sodium copper titanium oxide NaCuTi2O6 (space group Cmmm) by r2SCAN => heat of formation -2.41 eV/atom